Computed values

Calculations on Li10SiP2Se12 in P4_2mc (+1% axial strain along [100] at fixed cross-section) with HSE06 yield a computed band-gap energy of 2.46 eV.
Calculations on AuNa2K3O2Te in P-4m2 (+1% equibiaxial strain in (001)) with PBEsol yield a computed Eg (direct) of 1.722 eV.
With HSE06, we obtain for MgB2GeO6 in R-3 a mean atomic volume of 8.7 Å^3/atom.
Calculations on Ni5Ge in C2/m (-1% equibiaxial strain in (100)) with r2SCAN yield a computed band-gap energy of 0.00 eV.